| Formula | Theory | Remark | Rate per path of exchange with a surface atom (25 °C) [s⁻¹] | Rate per path of exchange with a surface atom (100 °C) [s⁻¹] | Rate per path of exchange with a surface atom (250 °C) [s⁻¹] | Rate per path of exchange with a surface atom (400 °C) [s⁻¹] |
|---|---|---|---|---|---|---|
| a single Ru adatom on Cu(100) under 1.5% of biaxial compression | transition-state theory on RPBE with r2SCAN+rVV10's prefactor | not checked against measurements; the prefactor is assumed, and may be tenfold off | 1.2 | 380 | 280000 | 1.1e+07 |
| Ru monomer on Ru(10-10) | transition-state theory on RPBE with PBEsol's prefactor | the same calculation in r2SCAN+rVV10 missed its lab check on barriers; the program warned about an electronic state; functionals disagree on its spin; the slab's magnetism may be an artefact; the prefactor is assumed, and may be tenfold off | 3.8e-16 | 1.9e-10 | 0.00058 | 2.3 |